r2SCAN+rVV10 run on MgPu2Rb2Se6 [C2/m] finished: conduction-band effective mass = 14.00 mₑ
r2SCAN run on BBaNaS3 [C2/m] finished: formation energy = -1.48 eV per atom
r2SCAN run on LaYFe10 [Pmmm] finished: average atomic basin volume of lanthanum from Bader analysis = 20.8 Å^3, average atomic basin volume of yttrium from Bader analysis = 15.0 Å^3, average atomic basin volume of iron from Bader analysis = 15.0 Å^3
r2SCAN run on Au6InZn [Fmmm] finished: ε1 at 633 nm = -16, ε2 at 633 nm = 7.3